Computed values

r2SCAN run on NiZnGe in Cmce, orthorhombic finished: volume = 14.4 Å³/atom
r2SCAN run on CeRu2Ge2 in I4/mmm, tetragonal finished: net moment = 0.19 μB/atom; vs lab value: saturation moment per atom = 0.43 μB
r2SCAN+rVV10 run on Na3In2Bi3 in Cmcm, orthorhombic finished: density = 6.16 g/cm³, cohesive energy = 2.35 eV/atom, states at Fermi level = 0.08 per eV per atom
r2SCAN run on LiPd2H2 in I4/mmm, tetragonal finished: volume = 9.7 Å³/atom
r2SCAN run on NiV2Br6 in P-31m (remark: the magnetic order is undecided) finished: largest atomic moment = 2.54 μB, magnetisation = 0.20 T, lead of parallel spins over the best other order = -44 meV per magnetic atom
r2SCAN+rVV10 run on Ba3BiO3Br3 in Pnma, orthorhombic finished: energy of formation = -2.50 eV/atom
PBEsol run on Li5Fe6P6 in Cmm2 finished: volume = 13.6 Å³/atom
r2SCAN run on 1144-type CsSrFe4As4 finished: energy of formation = -0.50 eV/atom